According to r2SCAN-D4//ωB97X-D3(BJ), gaseous Mg(thd) (name: (2,2,6,6-tetramethyl-3,5-heptanedionato)magnesium) (remark: not checked against measurements) has a vertical ionization energy of 6.26 eV, an adiabatic ionization energy of 5.93 eV, a vertical electron affinity of 0.38 eV, an adiabatic electron affinity of 0.53 eV and an anion vertical detachment energy of 0.72 eV.
At the ωB97M-V//ωB97X-D3(BJ) level, gaseous TaFCl (name: chlorofluorotantalum) (remark: a ground state's spin is unsure) shows a Ta 6s share of the extra electron's orbital in the relaxed anion of 70 %, a Ta 5d share of the extra electron's orbital in the relaxed anion of 26 %, a share of the extra electron's orbital in the relaxed anion that lies outside the free atoms' occupied shells of 4 % and a root-mean-square radius of the extra electron's orbital in the relaxed anion of 2.2 Å.
According to r2SCAN, a substitutional Au impurity in diamond cubic Si (charge state +1) (remark: rough, as its electronic state depends on the k-points) has a distance from Au to Si (the nearest Si) of 2.37 Å and a distance from Au to Si (the 2nd to 4th nearest Si) of 2.44 Å.
At the transition-state theory on r2SCAN+rVV10 level, the reaction O-H* + MoCl5 → O-MoCl4* + HCl at a full inhibitor layer of butanoic acid (bound by nPrCOOH + OH* → C4H7O2* + H2O; 4.5 per nm²), less one molecule per cell, on OH-terminated amorphous Al$_2$O$_3$ (7.2 OH nm⁻²) (surface cell area 1.11 nm², p = 10 Pa) (remark: not checked against measurements; a surface atom is drawn up, over an unknown barrier; an unconfirmed saddle; one patch of a glass that a learned potential made; the reference layer relaxed to a lower form; the separated products may be too high; the slab has a lower form; with estimated vibrations) shows a log10 of the net rate per site in s⁻¹, ignoring competing reactions (250 °C) of -5.4, a log10 of the net rate per site in s⁻¹, ignoring competing reactions (400 °C) of -3.4 and a log10 of the net rate per site in s⁻¹, ignoring competing reactions (550 °C) of -2.8.
According to r2SCAN+rVV10, the reaction CCTBA → Co2(CO)6* + C6H10* (CCTBA = dicobalt hexacarbonyl tert-butylacetylene) on bare ruthenium(0001) (in-plane cell area 1.01 nm²) (remark: this method missed its lab check on barriers; a higher saddle may lie on the way; crowded by its periodic images; the adsorbed molecule has a nearly broken bond; the saddle covers only part of the step; the saddle may be that of another motion) has an activation barrier (from the adsorbed state) of 0.49 eV.
According to optB88-vdW//rev-vdW-DF2, SiCl$_3$F_ads → SiCl$_2$F_ads + Cl_ads on silicon-terminated tetragonal MoSi$_2$(112) (remark: the same calculation in rev-vdW-DF2 missed its lab check) has an activation barrier from the adsorbed reactant of 0.59 eV and an energy of the transition state relative to the gas-phase reactant of 0.10 eV.
According to r2SCAN+rVV10, a C atom (in C2HF3O2; bonded to 3 F and C) of reacted CF3COOH (turned into C3H4F3O2 (with CH3 from the slab, on Si)) on α-cristobalite SiO$_2$(101) with OSiMe3 and OH coverages of 2.4 and 2.4 nm⁻² (coverage = 0.61/nm2) (remark: one of several forms of this termination; other products may be lower) has a shortest bond length C-F of 1.34 Å, a longest bond length C-F of 1.35 Å, a bond length C-C of 1.55 Å and a height above the adsorbate-free surface's top heavy atom of 0.1 Å.
At the transition-state theory on r2SCAN+rVV10 level, (ethylcyclopentadienyl)(pyrrolyl)ruthenium adsorbed on OH-terminated amorphous HfO$_2$ (6.7 OH nm⁻²) (surface cell area 1.19 nm², p = 10 Pa) (remark: not checked against measurements; one patch of a glass that a learned potential made) shows a log10 of the equilibrium fractional coverage by the intact molecule, ignoring reactions (250 °C) of 0.0.
At the HSE06 ΔSCF on r2SCAN geometries level, an O atom (neighbours Zn at 1.93 Å (which has 4 O), Zn at 1.96 Å (4 O), Zn at 1.98 Å (3 O), Zn at 2.01 Å (4 O); 2.6 Å from the defect) at an O vacancy holding one H (charge +1; as H on metal; the missing O was bonded to 1 In and 3 Zn; nearest metals Zn at 1.7 Å, Zn at 1.9 Å, In at 2.2 Å, Zn at 2.5 Å and Ga at 3.6 Å) in amorphous multicomponent oxide with In, Ga and Zn cations in a mole ratio of 1:1:4 (remark: not checked against measurements; a learned potential made the glass; without the cell's charged background, about 0.2 eV higher per unit of positive charge) shows a core-level O 1s binding-energy shift (relative to its element's mean in the defect-free film) of 0.11 eV.
According to harmonic transition-state theory on r2SCAN+rVV10//rev-vdW-DF2, the reaction TiBr4* + Si* → TiBr3* + SiBr* on Si-terminated C54-TiSi2(111) precovered with 8.8 Si per nm² (slab cell with a surface area of 1.36 nm²) (remark: the same calculation in rev-vdW-DF2 missed its lab check on clean surfaces' barriers; may be too fast, as any rise to the separated fragments isn't counted) has a log10 of the forward rate constant in s⁻¹ (200 °C, per site at unit coverages) of 4.7, a log10 of the forward rate constant in s⁻¹ (300 °C, per site at unit coverages) of 6.0 and a log10 of the forward rate constant in s⁻¹ (400 °C, per site at unit coverages) of 7.0.
At the r2SCAN level, an O atom (bonded to 4 Zn; 3.36 Å from the defect) at an O vacancy (charge 0; the missing O was bonded to 4 Zn; nearest metals Zn at 1.4 Å, Zn at 1.7 Å, Zn at 2.1 Å, Zn at 2.5 Å and Zn at 3.6 Å) in a-InZnO (In:Zn = 1:5) (remark: such values missed their lab check; a learned potential made the glass; the sign means little, as η is near 1) shows a quadrupole coupling C_Q of ¹⁷O of 3.68 MHz and a field-gradient asymmetry η of 0.99.
According to r2SCAN+rVV10, the reaction SiH3* → SiH2* + H* (decomposition of an adsorbed fragment; the group's H moves to a surface Si atom that is two bonds from its site) at two neighbouring top atoms (Si-SiH3 and bare Si) on otherwise H-covered 4H-SiC(0001) (0.98 nm² cell) (remark: this method missed its lab check on barriers) has an activation barrier of 0.43 eV and a reverse barrier of 0.53 eV.
According to r2SCAN with semicore states, an O atom (bonded to 2 In and 1 Zn at 1.91 to 2.06 Å) in amorphous InGaZnO4 (defect-free, quenched sample 1) (remark: such values missed their lab check; a learned potential made the glass) has a quadrupole coupling C_Q of ¹⁷O of 6.14 MHz.
According to PBEsol on r2SCAN geometries, the mean line of the regular Pt atoms inside the electrode in a stack of amorphous SiO$_2$ MIM capacitor with Pt(111) electrodes (remark: one small model of the interface; the stack has a lower, rebuilt form) has a standard deviation over atoms of the initial-state Pt 4f shift of 0.04 eV.
According to r2SCAN+rVV10, wurtzite-structure AlN with 33.3% of its cation sites occupied by Y ((0001) film, 0% biaxial strain, one Al$_{32}$Y$_{16}$N$_{48}$ SQS) has a density of 4.085 g/cm³, an effective polar phonon frequency (perpendicular to c) of 541 cm-1 and an effective polar phonon frequency (along c) of 440 cm-1.
At the one-shot HSE06 on r2SCAN+rVV10 orbitals and geometries level, a freestanding (101)-oriented rutile SnO$_2$ (P42/mnm) film 10 cation layers thick (clean slab) (remark: not checked against measurements) shows a surface energy (mean of both faces) of 1.6 J/m² and an energy relative to the bulk rutile (P42/mnm) phase of 277.6 meV per cation.
According to r2SCAN, the Σ35 (513)[11-2] symmetric tilt grain boundary in bcc Mo has a radius of the largest interstitial hole, to the nearest nucleus of 2.20 Å.
At the r2SCAN level, an O atom (bonded to 2 In and 2 Zn; to 3 In and 2 Zn without the defect; 3.39 Å from the defect) at an O vacancy holding two H (charge 0; as two H on metals; the missing O was bonded to 4 In; nearest metals In at 2.3 Å, In at 2.6 Å, In at 2.6 Å, In at 2.8 Å and Zn at 3.0 Å) in a-InZnO (In:Zn = 1:2) (remark: such values missed their lab check; a learned potential made the glass) shows a quadrupole coupling C_Q of ¹⁷O of 1.38 MHz and a field-gradient asymmetry η of 0.89.
At the DD-r2SCAN level, a H interstitial defect complexed with the O self-interstitial in ordered Hf$_{0.5}$Zr$_{0.5}$O$_2$ (Pc) (ordered alloy, lowest-energy configuration for each charge state) (remark: not checked against measurements) shows a lowest principal value of the elastic dipole (positive if it expands the crystal) (charge +1, Fermi level at the valence band top) of 3.3 eV, a middle principal value of the elastic dipole (positive if it expands the crystal) (charge +1, Fermi level at the valence band top) of 10.2 eV and a highest principal value of the elastic dipole (positive if it expands the crystal) (charge +1, Fermi level at the valence band top) of 19.2 eV.
At the r2SCAN+rVV10 level, the reaction Si3H8(g) → SiH(SiH3)2* + H* (dissociative adsorption) at the two atoms of one dimer (bare Ge and bare Ge) on 2×1-reconstructed Ge(001), otherwise H-terminated (in-plane supercell area 2.56 nm²) shows a Si-Ge distance at the transition state (a bond that the reaction forms) of 2.88 Å, a H-Ge distance at the transition state (a bond that the reaction forms) of 1.70 Å, a Si-H distance at the transition state (a bond that the reaction breaks) of 1.72 Å and a lower bound on the transition state's imaginary frequency of 118 cm-1.
At the r2SCAN+rVV10 level, rutile TiO2 with 1 Er for Ti and 1 interstitial H in 8 formula units (lowest arrangement found, stress-free, space group P1, the ideal rutile cell's axes a ≤ b) (remark: not checked against measurements; the cell is polar, so this may be a frozen ferroelectric's response; undoped rutile TiO2 comes out much too soft; includes local shifts around the defects) shows an ionic polarization from formal charges of 15.3 μC/cm².
At the r2SCAN level, interstitial H in a non-crystalline In-Ga-Zn mixed oxide (In:Ga:Zn = 2:1:2 by moles of metal) (remark: a learned potential made the glass; not checked against measurements; the RPA puts such levels lower in energy) shows a standard deviation over samples of the transition level (+1/-1, between each charge's most stable site, counting only the hydride at -1) of 0.05 eV.
At the ωB97M-V//PBE0-D3(BJ) level, the gas-phase reaction SiPh(OMe)3 → SiPh(OMe)2 + OMe (remark: not checked against measurements) shows a bond dissociation enthalpy at 298 K of 514.1 kJ/mol, a Gibbs energy of reaction at 298 K and 1 bar of 461 kJ/mol, a Gibbs energy of reaction at 500 K and 1 bar of 424 kJ/mol and a Gibbs energy of reaction at 700 K and 1 bar of 387 kJ/mol.
According to rev-vdW-DF2//r2SCAN+rVV10, the reaction [C6H6N]* + HfCl4 → Cl* + [C6H6N]HfCl3 at a full inhibitor layer of aniline (bound by aniline → C6H6N* + ½ H2; 4.5 per nm²) on bare TiN(100) surface (in-plane cell area 1.78 nm²) (remark: not checked against measurements; other bonds change too) has a reaction energy (from the separated reactants to the separated products) of 1.25 eV.
At the rev-vdW-DF2 level, Co(PF3)3 adsorbed on Si-terminated CoSi2(111) shows a shortest bond from adsorbate Co to surface Co of 2.60 Å, a shortest bond from adsorbate Co to surface Si of 2.65 Å, a Co-P bond length within the adsorbate of 2.10 Å and a F-P bond length within the adsorbate of 1.58 Å.
At the r2SCAN level, an extra Sn atom in amorphous Ta75Si25 (relaxed from the largest voids, mean over sites) (remark: a learned potential made the glass) shows a Bader charge of Sn (at rest) of -0.55 e, a Bader volume of Sn (at rest) of 20.7 Å³, a magnetic moment of Sn (at rest) of 0.0 μB and a distance from Sn to its nearest atom (at rest) of 2.65 Å.
According to ωB97X-D3(BJ), gaseous Mg(iPr-amd)⁺ (singlet, cation of: (N,N'-diisopropylacetamidinato)magnesium) has a Hirshfeld charge on the Mg atom of 0.97 e and a Hirshfeld charge on the N,N'-diisopropylacetamidinato ligand of 0.04 e.
According to RPBE on rescaled r2SCAN geometries, an extra Cl atom in amorphous Ta2N (in one cell, at the highest saddle of the easiest endless path, with nearby atoms Ta 2.33, Ta 2.45, Ta 2.54, N 2.55, N 2.59, Ta 2.77, Ta 2.79 Å away, without zero-point energy) (remark: not checked against measurements; the glass itself settled at a site, which makes this unsure; a saddle's energy may be too low, if the glass itself settled; a most stable site has a host atom moved to another place, and a lower one may have been missed; an unconverged hop may be higher; for H in metallic glasses such barriers are mostly above the measured ones; a learned potential made the glass) has an activation energy of diffusion of 3.54 eV.
According to HSE06 ΔSCF on r2SCAN+rVV10 geometries, an N atom (in C4H14HfN3; bonded to 2 C and Hf; one of 2 alike) of the adsorbed product of the step N-Hf(NMe2)3* + NH3 → N-Hf(NH2)(NMe2)2* + HNMe2 (earlier: Hf(NMe2)4 binds at N-H and loses NMe2 as HNMe2) on (0001) surface of β-Si$_3$N$_4$ with NH$_2$ and NH coverages of 6.0 and 6.0 nm⁻² (coverage = 0.67/nm2) (remark: not checked against measurements; the product may have lower forms) has a core-level N 1s binding-energy shift (relative to N bonded to 2 C and Hf in gaseous Hf(NMe2)4) of -1.84 eV.
At the HSE06 on r2SCAN geometries level, an O atom (bonded to 1 In, 1 Ga and 1 Zn; 3.44 Å from the defect) at interstitial H (charge +1; as a hydroxyl; nearest metals In at 2.6 Å, In at 2.6 Å, In at 3.0 Å, Ga at 3.2 Å and In at 3.8 Å) in amorphous multicomponent oxide with In, Ga and Zn cations in a mole ratio of 3:1:1 (remark: such values missed their lab check; a learned potential made the glass) shows a quadrupole coupling C_Q of ¹⁷O of -3.86 MHz.
According to HSE06, interstitial Ni in FeSi-type RuSi (P213) (remark: a lower state may be missing; a further charge may be stable; this method missed its lab check) has a highest stable charge of 0.00 e.
At the ωB97M-V/SMD//B3LYP-D4 level, the acidic hydrolysis of SiH(SiH$_3$)$_2$–F (a cluster model for Si after halogen-based etching) at its Si–F bond by H$_3$O⁺ in water (1 M etchant, 3 more waters treated explicitly, associative channel) (remark: this method missed its lab check; probably too high, as the hydronium must stay beside the bond) shows a Gibbs energy barrier at 25 °C (largest rise from the reactants or any minimum reached first) of 87.1 kJ/mol, a log10 of the Eyring rate per bond in s⁻¹ (25 °C, 1 mol/L of etchant) of -2.5 and a log10 of the second-order Eyring rate constant per bond in L mol⁻¹ s⁻¹ (25 °C, dilute limit) of -2.5.